Al5As2Sb3 (Imm2) by PET-OMAD-S (machine-learned potential) => Debye temperature (elastic) 307.2 K
BeCd4S5 (I-4) by GGA-PBEsol => Debye temperature (elastic) 266.6 K
orthorhombic Ag<sub>3</sub>Bi (Pmmn) by MACE-MPA-0 (machine-learned potential) => Debye temperature (elastic) 130.6 K
orthorhombic GeLa (Pnma) by GGA-PBEsol => Debye temperature (elastic) 274.9 K
orthorhombic Al<sub>2</sub>NP (Pmn2<sub>1</sub>) by PET-OMAD-S (machine-learned potential) => Debye temperature (elastic) 597.2 K
orthorhombic La<sub>2</sub>SSe<sub>2</sub> (Immm) by GGA-PBEsol => Debye temperature (elastic) 176.7 K
Rh2Zr3Cd (Fmmm) by HSE => Debye temperature (elastic) 266.6 K
rhombohedral ordered Zr<sub>0.25</sub>Ti<sub>0.75</sub>S<sub>2</sub> (R-3m) by WC => Debye temperature (elastic) 375.7 K
K2GaScO4 (P2/m) by GGA-PBEsol => Debye temperature (elastic) 543.6 K
hexagonal Cu<sub>2</sub>La<sub>2</sub>PSb (P-6m2) by GGA-PBEsol => Debye temperature (elastic) 321.6 K
monoclinic Au<sub>2</sub>STe<sub>2</sub> (C2/m) by GGA-PBEsol => Debye temperature (elastic) 103.1 K
tetragonal Al<sub>2</sub>CuNb (P4/mmm) by r²SCAN => Debye temperature (elastic) 538.1 K
orthorhombic C<sub>4</sub>TaTi<sub>2</sub>W (Pmm2) by GGA-PBEsol => Debye temperature (elastic) 485.4 K
tetragonal GeVW (I4mm) by GGA-PBEsol => Debye temperature (elastic) 376.5 K
hexagonal HScTe (P-6m2) by HSE => Debye temperature (elastic) 413.4 K
monoclinic Cr<sub>2</sub>N<sub>3</sub>V<sub>4</sub> (C2) by r²SCAN => Debye temperature (elastic) 737.8 K
orthorhombic Al<sub>6</sub>As<sub>5</sub>P (C222) by PET-MAD-S 1.6 (machine-learned potential) => Debye temperature (elastic) 402.2 K
monoclinic AlO<sub>4</sub>W (P2<sub>1</sub>/c) by PET-OMAD-S (machine-learned potential) => Debye temperature (elastic) 601.4 K
orthorhombic ordered GaP<sub>0.8</sub>Sb<sub>0.2</sub> (Imm2) by GFN1-xTB (tight binding) => Debye temperature (elastic) 334.3 K
trigonal Al<sub>2</sub>BaO<sub>9</sub>Sr<sub>2</sub>Zr (P-3m1) by MACE-MPA-0 (machine-learned potential) => Debye temperature (elastic) 509.7 K
monoclinic Ca<sub>2</sub>PbSe<sub>4</sub>Sr (P2/m) by PET-MAD-S 1.6 (machine-learned potential) => Debye temperature (elastic) 268.9 K
RbTaSI2Cl2 (No. 5) by PET-OMAD-S (machine-learned potential) => Debye temperature (elastic) 113.2 K
orthorhombic Bi<sub>2</sub>O<sub>7</sub>Sr<sub>2</sub> (Imma) by GGA-PBEsol => Debye temperature (elastic) 393.6 K
tetragonal AgAuSe<sub>4</sub>SiZn (I-4) by HISS+SOC => Debye temperature (elastic) 208.9 K